Calculated properties

We ran TM on the (100) surface plane of tetragonal RuRh2Pt (I-4m2) (d_slab = 7.6 Å) (remark: doubtful: it includes the strain energy of another functional's geometry) and found that its surface energy σ is 3.11 J/m^2. We ran HSE06 on Ga substituting for Si (6-fold site) in Sc2ZrNi4Si4 (Immm) (1 in 16) and found that its energy of substitution is 0.98 eV. When MgY2GeO6 (R-3) is calculated with HISS, the conduction-band effective mass is 0.88 m_e. We ran r2SCAN+SOC on a neutral H interstitial in PbSnSTe (P-1) (32-atom cell, from the pure elements) (remark: doubtful: it includes the strain energy of another functional's geometry) and found that its ΔE_f is 0.84 eV.